Relaxed structures from a DFT study of the etch step PF3(g) → F (on 2 Zr) + PF2 (on 1 O and 1 Zr), with the surface's Zr-O parted (PF3 breaking its P-F bond) on bare monoclinic ZrO2(001)

They can include metastable forms and reference structures, such as a clean host or a free molecule. Learned potentials proposed many of the starting structures, and made any amorphous part.

A slab (F3O64PZr32), relaxed in r2SCAN+rVV10 with the first 24 atoms held:
100
Lattice="10.2553 0 0 0 10.4642 0 0 0 25" pbc="T T F"
O 4.068 3.734 6
O 9.196 3.734 6
O 4.068 8.966 6
O 9.196 8.966 6
O 1.314 1.067 6.239
O 6.441 1.067 6.239
O 1.314 6.299 6.239
O 6.441 6.299 6.239
Zr 2.827 5.001 6.896
Zr 7.954 5.001 6.896
Zr 2.827 10.233 6.896
Zr 7.954 10.233 6.896
Zr 0.121 2.426 7.085
Zr 5.249 2.426 7.085
Zr 0.121 7.658 7.085
Zr 5.249 7.658 7.085
O 1.55 3.726 7.686
O 6.678 3.726 7.686
O 1.55 8.959 7.686
O 6.678 8.959 7.686
O 3.697 1.302 7.989
O 8.825 1.302 7.989
O 3.697 6.534 7.989
O 8.825 6.534 7.989
O 3.952 3.989 8.612
O 9.08 3.991 8.613
O 3.953 9.223 8.61
O 9.082 9.222 8.611
O 0.93 1.582 8.97
O 6.056 1.586 8.972
O 0.93 6.815 8.968
O 6.058 6.816 8.97
Zr 2.489 2.841 9.506
Zr 7.617 2.842 9.505
Zr 2.49 8.072 9.502
Zr 7.619 8.072 9.503
Zr 4.809 0.237 9.81
Zr 9.938 0.236 9.812
Zr 4.812 5.467 9.809
Zr 9.937 5.471 9.811
O 1.23 4.187 10.338
O 6.36 4.185 10.341
O 1.228 9.413 10.341
O 6.364 9.425 10.331
O 3.266 1.327 10.737
O 8.398 1.333 10.734
O 3.271 6.56 10.73
O 8.399 6.565 10.733
O 3.613 3.893 11.246
O 8.74 3.902 11.248
O 3.617 9.129 11.237
O 8.747 9.135 11.243
O 0.524 1.047 11.649
O 0.528 6.286 11.646
O 5.652 6.274 11.644
O 5.647 1.043 11.652
Zr 2.08 5.001 12.166
Zr 7.204 4.998 12.173
Zr 2.085 10.229 12.164
Zr 7.205 10.227 12.166
Zr 4.391 2.389 12.488
Zr 9.52 2.395 12.477
Zr 4.394 7.625 12.474
Zr 9.535 7.637 12.479
O 0.815 3.666 13.011
O 5.948 3.653 13.013
O 0.837 8.892 13.024
O 5.97 8.863 12.989
O 2.92 1.239 13.379
O 8.043 1.255 13.371
O 2.935 6.473 13.367
O 8.063 6.489 13.368
O 3.187 3.929 13.974
O 8.309 3.944 13.989
O 3.197 9.169 13.966
O 8.326 9.172 13.969
O 0.184 1.53 14.306
O 5.309 1.517 14.324
O 5.329 6.745 14.298
O 0.211 6.774 14.316
Zr 1.616 2.833 14.894
Zr 6.754 2.811 14.896
Zr 6.79 8.028 14.868
Zr 1.632 8.088 14.917
Zr 4.011 0.245 15.108
Zr 9.157 0.253 15.083
Zr 4.064 5.448 15.068
Zr 9.192 5.476 15.081
O 0.434 4.191 15.75
O 5.561 4.175 15.743
O 0.399 9.417 15.732
O 5.625 9.411 15.713
O 7.927 1.523 15.99
O 2.804 1.566 15.975
O 2.802 6.694 15.988
O 7.948 6.734 15.984
F 3.169 9.216 16.79
P 4.203 8.16 17.623
F 4.792 9.322 18.505
F 3.085 7.727 18.634

A slab (F3O64PZr32), relaxed in r2SCAN+rVV10 with the first 24 atoms held:
100
Lattice="10.2553 0 0 0 10.4642 0 0 0 25" pbc="T T F"
O 4.068 3.734 6
O 9.196 3.734 6
O 4.068 8.966 6
O 9.196 8.966 6
O 1.314 1.067 6.239
O 6.441 1.067 6.239
O 1.314 6.299 6.239
O 6.441 6.299 6.239
Zr 2.827 5.001 6.896
Zr 7.954 5.001 6.896
Zr 2.827 10.233 6.896
Zr 7.954 10.233 6.896
Zr 0.121 2.426 7.085
Zr 5.249 2.426 7.085
Zr 0.121 7.658 7.085
Zr 5.249 7.658 7.085
O 1.55 3.726 7.686
O 6.678 3.726 7.686
O 1.55 8.959 7.686
O 6.678 8.959 7.686
O 3.697 1.302 7.989
O 8.825 1.302 7.989
O 3.697 6.534 7.989
O 8.825 6.534 7.989
O 3.952 3.99 8.614
O 9.08 3.991 8.613
O 3.954 9.222 8.609
O 9.082 9.222 8.609
O 0.93 1.584 8.969
O 6.056 1.587 8.973
O 0.93 6.815 8.969
O 6.057 6.816 8.972
Zr 2.489 2.84 9.507
Zr 7.617 2.841 9.505
Zr 2.492 8.071 9.501
Zr 7.62 8.072 9.502
Zr 4.81 0.235 9.81
Zr 9.936 0.237 9.81
Zr 4.812 5.467 9.812
Zr 9.939 5.469 9.811
O 1.231 4.186 10.339
O 6.361 4.185 10.341
O 1.233 9.419 10.334
O 6.366 9.426 10.329
O 3.267 1.326 10.736
O 8.396 1.332 10.735
O 3.271 6.561 10.733
O 8.4 6.564 10.733
O 8.742 3.901 11.249
O 3.619 9.129 11.235
O 8.747 9.134 11.239
O 3.612 3.893 11.252
O 0.523 1.049 11.645
O 0.527 6.28 11.646
O 5.65 6.27 11.65
O 5.645 1.038 11.655
Zr 2.078 4.996 12.171
Zr 7.205 4.997 12.173
Zr 2.085 10.234 12.156
Zr 7.206 10.225 12.166
Zr 4.393 2.389 12.49
Zr 9.52 2.394 12.48
Zr 4.394 7.624 12.476
Zr 9.528 7.632 12.474
O 5.954 3.648 13.012
O 0.823 3.654 13.012
O 0.836 8.89 13.006
O 5.977 8.855 12.988
O 2.916 1.245 13.378
O 8.045 1.247 13.374
O 2.933 6.471 13.372
O 8.055 6.489 13.369
O 3.19 3.932 13.992
O 8.313 3.94 13.991
O 3.203 9.164 13.955
O 8.337 9.165 13.973
O 0.185 1.523 14.306
O 5.308 1.525 14.325
O 0.208 6.765 14.303
O 5.321 6.752 14.313
Zr 1.637 2.806 14.893
Zr 6.744 2.822 14.901
Zr 6.805 8.015 14.871
Zr 1.625 8.087 14.891
Zr 4.032 0.216 15.097
Zr 9.154 0.255 15.087
Zr 4.045 5.471 15.088
Zr 9.207 5.46 15.082
O 0.459 4.176 15.743
O 5.55 4.19 15.741
O 0.42 9.427 15.734
O 5.658 9.426 15.703
O 2.805 1.51 15.982
O 7.93 1.535 15.989
O 7.964 6.719 15.981
O 2.791 6.756 15.986
P 3.673 8.858 17.45
F 4.694 7.706 17.702
F 2.534 8.389 18.406
F 4.322 9.927 18.397

A slab (F3O64PZr32), relaxed in r2SCAN+rVV10 with the first 24 atoms held:
100
Lattice="10.2553 0 0 0 10.4642 0 0 0 25" pbc="T T F"
O 4.068 3.734 6
O 9.196 3.734 6
O 4.068 8.966 6
O 9.196 8.966 6
O 1.314 1.067 6.239
O 6.441 1.067 6.239
O 1.314 6.299 6.239
O 6.441 6.299 6.239
Zr 2.827 5.001 6.896
Zr 7.954 5.001 6.896
Zr 2.827 10.233 6.896
Zr 7.954 10.233 6.896
Zr 0.121 2.426 7.085
Zr 5.249 2.426 7.085
Zr 0.121 7.658 7.085
Zr 5.249 7.658 7.085
O 1.55 3.726 7.686
O 6.678 3.726 7.686
O 1.55 8.959 7.686
O 6.678 8.959 7.686
O 3.697 1.302 7.989
O 8.825 1.302 7.989
O 3.697 6.534 7.989
O 8.825 6.534 7.989
O 3.953 3.989 8.612
O 9.08 3.991 8.614
O 3.953 9.223 8.609
O 9.081 9.223 8.613
O 0.929 1.585 8.971
O 6.057 1.585 8.97
O 0.931 6.815 8.967
O 6.058 6.816 8.97
Zr 2.489 2.841 9.507
Zr 7.616 2.841 9.505
Zr 2.49 8.073 9.502
Zr 7.618 8.073 9.505
Zr 4.809 0.237 9.81
Zr 9.937 0.237 9.811
Zr 4.814 5.466 9.809
Zr 9.937 5.471 9.811
O 1.231 4.188 10.339
O 6.36 4.184 10.341
O 1.23 9.419 10.336
O 6.362 9.423 10.335
O 3.268 1.328 10.736
O 8.398 1.333 10.735
O 3.272 6.56 10.73
O 8.4 6.566 10.732
O 3.613 3.893 11.248
O 3.616 9.131 11.236
O 8.745 9.136 11.249
O 8.74 3.902 11.251
O 0.524 1.049 11.65
O 5.651 1.046 11.648
O 0.529 6.286 11.641
O 5.652 6.273 11.644
Zr 2.084 5.005 12.164
Zr 7.201 4.993 12.177
Zr 2.08 10.229 12.165
Zr 7.206 10.232 12.168
Zr 4.39 2.384 12.49
Zr 9.524 2.398 12.479
Zr 4.397 7.629 12.47
Zr 9.531 7.631 12.479
O 5.948 3.646 13.016
O 0.819 3.669 13.01
O 0.836 8.884 13.012
O 5.967 8.873 12.996
O 2.922 1.235 13.38
O 8.057 1.251 13.374
O 2.92 6.497 13.365
O 8.062 6.48 13.368
O 8.309 3.936 13.995
O 3.184 3.95 13.973
O 3.206 9.161 13.962
O 8.319 9.174 13.989
O 0.2 1.53 14.314
O 5.319 1.503 14.317
O 5.333 6.746 14.291
O 0.204 6.756 14.306
Zr 6.759 2.797 14.897
Zr 1.611 2.863 14.895
Zr 1.674 8.024 14.884
Zr 6.757 8.056 14.888
Zr 4.019 0.225 15.106
Zr 9.179 0.243 15.084
Zr 4.079 5.453 15.08
Zr 9.164 5.489 15.085
O 0.42 4.204 15.748
O 5.581 4.169 15.743
O 0.446 9.387 15.732
O 5.567 9.417 15.722
O 7.942 1.495 15.987
O 2.841 1.627 15.98
O 2.826 6.708 15.976
O 7.927 6.756 15.983
P 2.384 9.976 17.489
F 1.209 0.469 17.843
F 1.886 8.718 18.273
F 3.413 0.037 18.548
